| Formula | Space group | System | Theory | Remark | Result | expt. |
|---|---|---|---|---|---|---|
| In5 Sb3 Sn1 Te1 | #1 | (03-1)-oriented surface | r2SCAN | on the second side of (03−1), C next to In, H to Sb | r2SCAN energy of CH4 fragments coadsorbed on neighboring sites 1.05 eV | - |
| Ni1 S4 Y5 | #12 | (101)-oriented surface | the study of adsorption in HSE06+D4 (starting from r2SCAN's structures) | - | ΔE_H* (HSE06+D4) -1.13 eV; ΔE_ads(CO) at the HSE06-D4 level -2.51 eV; E_ads(H) − E_ads(CO) (HSE06+D4) 1.38 eV | - |
| Cu2 Te3 Ti1 | #12 | (001)-oriented surface, slab: large | RPBE | relaxed again to a volume 9% larger than its try's | E_ads of OH (RPBE) -0.07 eV; E_ads of OOH (RPBE) 3.35 eV; OH adsorption energy minus OOH adsorption energy using the RPBE functional -3.423 eV | - |
| As1 Cu3 S4 | #215 | - | r2SCAN | - | ρ_calc 4.50 g/cm3; energy above the convex hull of competing phases 37 meV atom⁻¹; cohesive energy of the solid 3.57 eV/atom; DOS at the Fermi level 0.24 per eV per atom | As1 Cu3 S4 (enargite, Pmn21): density 4.5 g/cm³ |